Relaxed structures from a DFT study of interstitial Mn at the 90° Shockley partial in Si (Fd-3m)

They can include metastable forms and reference structures, such as a clean host or a free molecule. Learned potentials proposed many of the starting structures, and made any amorphous part.

The defect in the dipole's cell (MnSi576, charge +1, net moment 4 μB), relaxed in r2SCAN:
577
Lattice="18.8602 -18.9094 0.0129 21.0645 18.9094 -0.0214 0 0 15.3992" pbc="T T T"
Si 19.644 -16.151 0.017
Si 21.831 -15.348 0.019
Si 21.74 -12.991 0.013
Si 17.299 -12.2 0.017
Si 23.924 -12.162 0.012
Si 10.543 -9.849 0.02
Si 17.263 -9.835 0.012
Si 23.899 -9.82 0.008
Si 19.49 -9.051 0.012
Si 19.519 -6.691 0.011
Si 26.126 -6.7 0
Si 8.258 -5.879 0.009
Si 15.07 -5.896 0.005
Si 21.747 -5.902 0.008
Si 28.339 -5.935 0.023
Si 28.383 -3.589 0.03
Si 15.167 -3.529 0.004
Si 21.851 -3.543 0.008
Si 3.68 -2.757 0.02
Si 17.442 -2.756 0.004
Si 24.087 -2.755 0
Si 17.738 -0.407 0.013
Si 1.084 0.395 0.029
Si 19.977 0.397 -0.005
Si 20.257 2.747 0.005
Si 7.341 2.791 0.001
Si 13.744 2.895 0.016
Si 29.329 3.424 0.03
Si 22.506 3.543 0.004
Si 36.24 3.544 0
Si 15.954 3.605 0.007
Si 16.014 5.94 0.009
Si 22.614 5.901 0.005
Si 18.225 6.71 0.003
Si 24.857 6.682 0.008
Si 24.888 9.048 0.004
Si 11.643 9.062 -0.009
Si 18.246 9.056 0.005
Si 13.848 9.825 0.025
Si 20.454 9.849 -0.001
Si 27.122 9.829 0.017
Si 20.421 12.204 -0.004
Si 27.103 12.207 0.003
Si 16.02 12.94 -0.011
Si 22.629 12.995 -0.005
Si 22.537 15.353 -0.008
Si 18.107 16.128 -0.011
Si 3.35 -0.398 0.081
Si 7.63 0.428 0.071
Si 13.826 12.157 0.058
Si 30.595 -2.855 0.158
Si 13.349 0.613 0.263
Si 31.143 -0.611 0.662
Si 11.136 0.617 1.254
Si 33.344 -0.603 1.663
Si 11.72 -3.421 1.806
Si 10.579 2.868 1.76
Si 16.331 -16.151 1.941
Si 18.53 -15.346 1.944
Si 18.427 -12.99 1.939
Si 25.025 -12.96 1.923
Si 13.935 -12.241 1.94
Si 20.633 -12.198 1.937
Si 13.89 -9.85 1.931
Si 20.598 -9.842 1.933
Si 27.187 -9.82 1.907
Si 16.137 -9.061 1.94
Si 29.404 -9.097 1.926
Si 9.428 -9.028 1.943
Si 22.806 -9.044 1.934
Si 29.4 -6.777 1.933
Si 16.166 -6.684 1.941
Si 22.832 -6.694 1.932
Si 9.434 -6.625 1.931
Si 18.414 -5.907 1.938
Si 25.047 -5.914 1.926
Si 11.688 -5.82 1.869
Si 25.133 -3.564 1.928
Si 4.834 -3.533 1.949
Si 18.517 -3.543 1.94
Si 33.75 -2.895 1.929
Si 20.769 -2.753 1.93
Si 14.058 -2.7 1.908
Si 21.044 -0.401 1.913
Si 27.588 -0.442 1.881
Si 23.317 0.387 1.863
Si 37.713 0.398 1.914
Si 23.613 2.737 1.917
Si 4.077 2.76 1.934
Si 16.966 2.756 1.937
Si 32.781 3.315 1.921
Si 19.192 3.546 1.933
Si 25.905 3.488 1.912
Si 6.228 3.608 1.905
Si 12.712 3.73 1.921
Si 32.77 5.79 1.921
Si 19.295 5.901 1.929
Si 25.985 5.861 1.92
Si 12.734 6.037 1.931
Si 14.949 6.739 1.935
Si 21.518 6.698 1.928
Si 8.343 6.767 1.862
Si 28.272 9.032 1.939
Si 14.953 9.066 1.946
Si 21.552 9.057 1.927
Si 17.152 9.847 1.929
Si 23.776 9.848 1.926
Si 17.117 12.189 1.927
Si 23.754 12.212 1.924
Si 19.309 12.986 1.923
Si 25.977 13.01 1.927
Si 19.213 15.336 1.915
Si 21.398 16.141 1.916
Si 21.085 18.5 1.926
Si 31.593 -6.012 2.021
Si 27.35 -2.799 1.957
Si 7.057 -2.704 1.956
Si 14.53 -0.372 2.009
Si 4.48 0.414 2.001
Si 16.747 0.402 1.961
Si 30.448 2.569 2.016
Mn 30.463 5.014 1.982
Si 28.251 6.625 1.962
Si 31.577 -3.687 2.089
Si 6.793 -0.338 2.107
Si 29.787 0.289 2.333
Si 11.234 -0.34 3.462
Si 34.263 0.326 3.681
Si 9.469 3.683 3.695
Si 26.089 -9.071 3.839
Si 12.791 -6.627 3.826
Si 24.074 -2.761 3.849
Si 10.659 -2.647 3.754
Si 24.29 -0.405 3.825
Si 36.573 -0.423 3.786
Si 1.105 0.403 3.846
Si 26.51 0.367 3.779
Si 34.007 2.692 3.844
Si 13.685 2.783 3.827
Si 22.521 3.539 3.845
Si 36.224 3.527 3.839
Si 22.626 5.902 3.846
Si 9.45 6.008 3.764
Si 24.872 6.687 3.841
Si 24.906 9.062 3.845
Si 20.412 12.193 3.848
Si 27.146 12.255 3.846
Si 22.619 12.985 3.846
Si 22.519 15.341 3.841
Si 18.111 16.141 3.839
Si 19.651 -16.148 3.869
Si 21.835 -15.342 3.87
Si 15.073 -13.018 3.869
Si 21.736 -12.992 3.862
Si 17.295 -12.212 3.861
Si 23.928 -12.195 3.857
Si 23.89 -9.852 3.856
Si 10.54 -9.849 3.863
Si 17.264 -9.848 3.86
Si 19.489 -9.06 3.858
Si 12.777 -9.027 3.852
Si 19.521 -6.7 3.857
Si 26.092 -6.744 3.85
Si 28.307 -6.043 3.854
Si 15.055 -5.869 3.865
Si 21.745 -5.906 3.856
Si 8.32 -5.799 3.866
Si 28.328 -3.736 3.865
Si 21.847 -3.55 3.852
Si 34.819 -3.613 3.879
Si 15.127 -3.491 3.87
Si 8.31 -3.384 3.855
Si 3.655 -2.766 3.864
Si 17.421 -2.743 3.866
Si 3.337 -0.406 3.87
Si 17.722 -0.393 3.921
Si 13.431 0.426 3.901
Si 19.994 0.396 3.872
Si 20.27 2.747 3.854
Si 26.978 2.7 3.867
Si 7.296 2.893 3.856
Si 15.902 3.554 3.857
Si 15.991 5.906 3.859
Si 18.206 6.688 3.852
Si 31.607 6.664 3.885
Si 11.642 6.773 3.852
Si 18.235 9.038 3.85
Si 11.637 9.092 3.859
Si 13.855 9.816 3.878
Si 20.443 9.838 3.852
Si 27.144 9.861 3.853
Si 13.841 12.138 3.91
Si 16.019 12.954 3.862
Si 30.464 -2.877 4.024
Si 29.319 3.42 3.979
Si 29.325 5.854 4.008
Si 7.704 0.603 4.123
Si 29.902 -0.629 4.55
Si 9.908 0.608 5.124
Si 27.687 -0.619 5.528
Si 10.446 2.852 5.628
Si 11.71 -3.431 5.739
Si 33.419 -0.438 5.714
Si 37.701 0.391 5.706
Si 8.357 6.747 5.714
Si 21.106 18.508 5.743
Si 16.309 -16.159 5.79
Si 18.514 -15.358 5.793
Si 18.416 -12.999 5.791
Si 25.023 -12.945 5.796
Si 13.946 -12.204 5.787
Si 20.624 -12.208 5.788
Si 20.587 -9.853 5.786
Si 13.917 -9.829 5.773
Si 27.194 -9.829 5.76
Si 22.795 -9.061 5.78
Si 29.399 -9.067 5.794
Si 9.428 -9.039 5.797
Si 16.152 -9.046 5.782
Si 16.181 -6.679 5.779
Si 22.815 -6.715 5.782
Si 29.396 -6.745 5.802
Si 9.432 -6.638 5.788
Si 31.6 -6.004 5.843
Si 18.426 -5.905 5.781
Si 25.026 -5.946 5.776
Si 11.681 -5.828 5.765
Si 4.819 -3.551 5.78
Si 25.085 -3.611 5.778
Si 18.531 -3.547 5.779
Si 27.294 -2.902 5.77
Si 20.781 -2.752 5.779
Si 33.706 -2.8 5.784
Si 7.027 -2.707 5.771
Si 14.018 -2.694 5.818
Si 21.061 -0.403 5.791
Si 4.319 0.408 5.822
Si 16.589 0.407 5.845
Si 23.3 0.401 5.773
Si 16.954 2.75 5.784
Si 4.081 2.772 5.783
Si 23.598 2.75 5.779
Si 19.189 3.539 5.776
Si 25.874 3.522 5.781
Si 32.867 3.502 5.787
Si 6.237 3.63 5.8
Si 12.659 3.584 5.754
Si 12.702 5.929 5.762
Si 19.294 5.898 5.776
Si 25.947 5.888 5.784
Si 32.795 5.872 5.782
Si 14.914 6.695 5.784
Si 21.521 6.688 5.773
Si 14.935 9.035 5.799
Si 21.552 9.048 5.773
Si 28.253 9.072 5.792
Si 17.143 9.816 5.776
Si 23.777 9.835 5.773
Si 17.12 12.157 5.772
Si 23.749 12.2 5.768
Si 19.305 12.985 5.771
Si 25.97 12.994 5.77
Si 19.217 15.342 5.767
Si 21.404 16.145 5.767
Si 31.58 -3.682 5.898
Si 6.527 -0.373 5.883
Si 14.266 -0.333 5.947
Si 30.647 2.674 5.884
Si 28.185 6.692 5.875
Si 31.238 0.367 6.178
Si 9.814 -0.372 7.309
Si 26.772 0.327 7.541
Si 10.408 -2.68 7.597
Si 24.449 -0.413 7.641
Si 34.521 0.366 7.602
Si 9.465 3.676 7.587
Si 9.442 5.998 7.641
Si 19.645 -16.151 7.719
Si 21.832 -15.348 7.719
Si 15.077 -12.998 7.717
Si 21.739 -12.991 7.713
Si 17.296 -12.201 7.717
Si 23.924 -12.161 7.712
Si 10.552 -9.862 7.718
Si 17.264 -9.836 7.713
Si 23.899 -9.82 7.708
Si 19.489 -9.052 7.711
Si 12.787 -9.05 7.699
Si 26.106 -9.039 7.685
Si 12.815 -6.664 7.675
Si 19.519 -6.691 7.711
Si 26.127 -6.7 7.7
Si 8.258 -5.879 7.712
Si 15.071 -5.895 7.705
Si 21.747 -5.903 7.708
Si 28.339 -5.934 7.722
Si 28.384 -3.589 7.731
Si 34.809 -3.637 7.685
Si 8.185 -3.506 7.699
Si 15.168 -3.529 7.704
Si 21.851 -3.544 7.709
Si 3.68 -2.757 7.719
Si 17.442 -2.756 7.704
Si 24.086 -2.755 7.701
Si 17.738 -0.406 7.713
Si 36.729 -0.414 7.663
Si 1.084 0.396 7.73
Si 19.976 0.397 7.695
Si 20.259 2.747 7.705
Si 27.024 2.688 7.666
Si 34.023 2.701 7.715
Si 7.341 2.791 7.701
Si 13.744 2.895 7.716
Si 29.332 3.424 7.74
Si 22.509 3.542 7.705
Si 36.231 3.547 7.704
Si 15.953 3.605 7.707
Si 29.371 5.821 7.735
Si 16.014 5.941 7.709
Si 22.609 5.9 7.705
Si 31.614 6.646 7.701
Si 11.646 6.739 7.683
Si 18.224 6.71 7.702
Si 24.85 6.681 7.714
Si 24.888 9.047 7.704
Si 11.643 9.061 7.691
Si 18.246 9.056 7.704
Si 13.848 9.824 7.725
Si 20.453 9.849 7.698
Si 27.12 9.836 7.722
Si 20.421 12.204 7.696
Si 27.101 12.211 7.703
Si 16.02 12.938 7.689
Si 22.629 12.995 7.695
Si 22.537 15.354 7.692
Si 18.105 16.131 7.689
Si 3.35 -0.398 7.781
Si 7.63 0.428 7.771
Si 13.826 12.157 7.758
Si 30.597 -2.857 7.856
Si 13.349 0.613 7.962
Si 31.139 -0.614 8.363
Si 11.136 0.617 8.954
Si 33.342 -0.61 9.361
Si 11.72 -3.422 9.505
Si 10.579 2.868 9.459
Si 16.329 -16.149 9.641
Si 18.529 -15.345 9.643
Si 18.426 -12.989 9.639
Si 25.025 -12.959 9.622
Si 13.901 -12.254 9.638
Si 20.632 -12.197 9.637
Si 13.895 -9.862 9.63
Si 20.598 -9.842 9.633
Si 27.186 -9.82 9.607
Si 16.134 -9.061 9.639
Si 29.404 -9.097 9.626
Si 9.431 -9.038 9.643
Si 22.806 -9.043 9.634
Si 29.4 -6.777 9.633
Si 16.167 -6.685 9.641
Si 22.834 -6.693 9.632
Si 9.436 -6.634 9.63
Si 18.414 -5.907 9.637
Si 25.049 -5.911 9.626
Si 11.687 -5.821 9.569
Si 25.139 -3.559 9.628
Si 4.833 -3.531 9.649
Si 18.517 -3.543 9.64
Si 33.749 -2.9 9.628
Si 20.769 -2.752 9.63
Si 14.057 -2.7 9.608
Si 21.044 -0.401 9.613
Si 27.612 -0.432 9.584
Si 23.316 0.388 9.564
Si 37.711 0.4 9.614
Si 23.619 2.737 9.617
Si 4.078 2.76 9.633
Si 16.966 2.756 9.636
Si 32.736 3.383 9.628
Si 19.193 3.546 9.632
Si 25.913 3.487 9.614
Si 6.229 3.608 9.605
Si 12.713 3.73 9.621
Si 32.727 5.798 9.621
Si 19.292 5.901 9.629
Si 25.985 5.864 9.62
Si 12.735 6.037 9.63
Si 14.949 6.739 9.635
Si 21.514 6.698 9.628
Si 8.342 6.767 9.562
Si 28.268 9.032 9.638
Si 14.952 9.066 9.646
Si 21.551 9.057 9.626
Si 17.152 9.846 9.629
Si 23.775 9.848 9.626
Si 17.117 12.189 9.627
Si 23.753 12.213 9.623
Si 19.308 12.987 9.622
Si 25.975 13.013 9.626
Si 19.212 15.337 9.614
Si 21.397 16.142 9.615
Si 21.083 18.501 9.626
Si 31.592 -6.013 9.72
Si 27.356 -2.789 9.657
Si 7.057 -2.704 9.656
Si 14.53 -0.372 9.709
Si 4.481 0.414 9.7
Si 16.747 0.402 9.661
Si 30.388 2.64 9.727
Si 28.245 6.632 9.66
Si 31.575 -3.689 9.789
Si 6.793 -0.338 9.807
Si 29.809 0.335 10.021
Si 11.234 -0.34 11.162
Si 34.254 0.331 11.376
Si 9.469 3.683 11.395
Si 26.089 -9.071 11.539
Si 12.778 -9.029 11.545
Si 26.092 -6.743 11.55
Si 12.793 -6.629 11.524
Si 24.074 -2.761 11.548
Si 10.659 -2.647 11.453
Si 24.292 -0.407 11.523
Si 36.568 -0.421 11.484
Si 1.105 0.404 11.545
Si 26.511 0.365 11.475
Si 33.993 2.697 11.521
Si 13.685 2.783 11.527
Si 22.522 3.539 11.543
Si 36.215 3.53 11.534
Si 22.621 5.902 11.545
Si 9.45 6.008 11.464
Si 24.865 6.686 11.536
Si 24.905 9.062 11.544
Si 27.142 9.868 11.548
Si 20.412 12.193 11.548
Si 27.144 12.259 11.545
Si 22.618 12.985 11.546
Si 22.519 15.341 11.54
Si 18.109 16.142 11.538
Si 19.652 -16.147 11.567
Si 21.836 -15.342 11.569
Si 15.068 -13.014 11.556
Si 21.736 -12.992 11.562
Si 17.291 -12.213 11.561
Si 23.927 -12.194 11.557
Si 10.55 -9.869 11.562
Si 23.89 -9.852 11.555
Si 17.264 -9.849 11.558
Si 19.489 -9.06 11.558
Si 19.521 -6.701 11.556
Si 28.307 -6.042 11.554
Si 15.055 -5.869 11.563
Si 21.745 -5.906 11.555
Si 8.321 -5.8 11.562
Si 28.33 -3.735 11.563
Si 21.847 -3.551 11.551
Si 34.818 -3.615 11.578
Si 15.127 -3.491 11.569
Si 8.311 -3.385 11.554
Si 3.655 -2.766 11.565
Si 17.421 -2.743 11.566
Si 3.336 -0.406 11.57
Si 17.722 -0.393 11.621
Si 13.431 0.426 11.601
Si 19.994 0.396 11.571
Si 20.271 2.747 11.554
Si 26.984 2.693 11.573
Si 7.296 2.893 11.556
Si 15.902 3.554 11.557
Si 29.365 5.811 11.602
Si 15.991 5.906 11.559
Si 31.612 6.636 11.554
Si 18.206 6.688 11.553
Si 11.642 6.773 11.552
Si 18.235 9.038 11.551
Si 11.637 9.092 11.558
Si 13.855 9.816 11.578
Si 20.443 9.838 11.552
Si 13.84 12.139 11.61
Si 16.019 12.953 11.561
Si 30.465 -2.874 11.723
Si 29.321 3.414 11.676
Si 7.705 0.603 11.823
Si 29.907 -0.623 12.228
Si 9.908 0.608 12.823
Si 27.694 -0.619 13.219
Si 10.446 2.852 13.327
Si 11.71 -3.432 13.438
Si 33.416 -0.439 13.41
Si 37.7 0.391 13.402
Si 8.357 6.747 13.414
Si 28.187 6.691 13.447
Si 21.106 18.508 13.441
Si 16.309 -16.159 13.481
Si 18.514 -15.358 13.49
Si 18.416 -12.999 13.488
Si 25.024 -12.945 13.495
Si 13.945 -12.205 13.48
Si 20.624 -12.208 13.488
Si 20.588 -9.852 13.486
Si 13.916 -9.829 13.468
Si 27.194 -9.829 13.459
Si 22.796 -9.061 13.48
Si 29.399 -9.067 13.494
Si 9.429 -9.041 13.484
Si 16.152 -9.047 13.481
Si 16.181 -6.68 13.477
Si 22.816 -6.715 13.481
Si 29.396 -6.745 13.502
Si 9.433 -6.64 13.485
Si 31.6 -6.003 13.544
Si 18.426 -5.905 13.48
Si 25.027 -5.946 13.475
Si 11.681 -5.829 13.461
Si 4.819 -3.551 13.48
Si 25.087 -3.61 13.477
Si 18.531 -3.547 13.479
Si 27.297 -2.9 13.468
Si 20.781 -2.752 13.478
Si 33.704 -2.801 13.482
Si 7.027 -2.707 13.47
Si 14.018 -2.694 13.517
Si 21.062 -0.403 13.49
Si 4.319 0.408 13.521
Si 16.589 0.407 13.545
Si 23.3 0.401 13.47
Si 16.954 2.75 13.484
Si 4.081 2.772 13.482
Si 23.596 2.75 13.479
Si 19.188 3.539 13.475
Si 25.871 3.523 13.475
Si 32.867 3.5 13.477
Si 6.237 3.63 13.5
Si 12.659 3.584 13.454
Si 12.702 5.929 13.462
Si 19.293 5.898 13.477
Si 25.947 5.888 13.475
Si 32.793 5.87 13.469
Si 14.914 6.695 13.484
Si 21.521 6.688 13.473
Si 14.935 9.035 13.499
Si 21.553 9.048 13.473
Si 28.253 9.073 13.483
Si 17.143 9.816 13.477
Si 23.777 9.835 13.471
Si 17.12 12.157 13.473
Si 23.749 12.2 13.468
Si 19.305 12.985 13.471
Si 25.97 12.994 13.47
Si 19.217 15.342 13.464
Si 21.404 16.145 13.466
Si 31.577 -3.68 13.597
Si 6.527 -0.373 13.583
Si 14.266 -0.333 13.646
Si 30.647 2.671 13.58
Si 31.232 0.363 13.873
Si 9.814 -0.372 15.008
Si 26.775 0.328 15.232
Si 10.408 -2.68 15.296
Si 24.45 -0.411 15.338
Si 34.525 0.358 15.296
Si 9.465 3.676 15.287
Si 29.33 5.857 15.334
Si 9.442 5.998 15.341
Si 15.08 -13.002 15.404
Si 12.786 -9.05 15.393
Si 26.106 -9.04 15.385
Si 12.813 -6.663 15.374
Si 34.809 -3.635 15.384
Si 8.185 -3.506 15.397
Si 36.733 -0.418 15.361
Si 27.016 2.693 15.368
Si 34.04 2.692 15.387
Si 11.646 6.74 15.382
Si 31.609 6.663 15.377
